Simulation summary

InSc2Y3N6 in P-3m1, neutral yttrium-site vacancy (site 1 of 2), 48-atom cell
functional: TPSSh
remark: doubtful: the moment doesn't fit the electron count, so bands are partly filled on this k-mesh
computed maximum gap around the Fermi energy: 0.773 eV
computed gap between the highest occupied and lowest unoccupied levels: 0.000 eV
M_tot per cell: 2.495 μ_B
max. atomic spin moment ms: 0.282 μ_B